Simulation summary

| crystal | space group | case | method | remark | result | observed |
|---|---|---|---|---|---|---|
| Pd16B3 | C2/c, monoclinic | - | r2SCAN | - | fraction of the positive contribution to thermal expansion canceled by modes with negative Grüneisen parameters at room temperature (r2SCAN) 0.00 %; α_V/3 at room temperature (r2SCAN, full QHA) 12.2 ×10⁻⁶ K⁻¹; absolute difference between the r2SCAN mean linear thermal expansion coefficient from 300 to 1000 K and 8 × 10⁻⁶/K 3.9 ×10⁻⁶ K⁻¹ | - |
| Ni2O3 | R-3, rhombohedral | (01-12) surface plane | r2SCAN+U | - | specific surface energy 1.25 J/m^2 | - |
| NaFe2PtO4 | P-3m1 | - | r2SCAN+U | - | formation enthalpy -1.46 eV/atom | - |
| LiTaO3 | C2/m, monoclinic | - | r2SCAN | - | ρ_calc 6.70 g/cm^3; cohesive energy 6.50 eV/atom | LiTaO3 (trigonal, R3c): density 7.45 g/cm³ (single crystal, 298 K) |
| La3CuO | Pnma, orthorhombic | - | r2SCAN | - | magnetization M 0.00 μB per atom | - |
| Sr2Al3 | Fdd2 | - | r2SCAN | - | formation enthalpy -0.23 eV/atom | - |
| Re2Mn3Be | Cmcm, orthorhombic | - | r2SCAN | - | maximum atomic magnetic moment μ_max 2.45 μ_B; saturation magnetic polarisation J_s 0.00 T; abs((N_↑ − N_↓)/(N_↑ + N_↓)) at E_F 0.00 %; energetic preference for ferromagnetism over the lowest-lying alternative ordering -78 meV per magnetic atom | - |
| Nb2Mn3Ni | P6_3/mmc, hexagonal | gap: HSE06 | an index that was given by hand | with an index that was given by hand | mask-induced best-focus difference between two pitches 7.2 nm; thickness for OD 3 at 193 nm 45 nm; dense-line contrast of the mask 94.0 %; optical constant n of the film at a wavelength of 193 nm 1.80; film extinction coefficient at 193 nm 2.34 | - |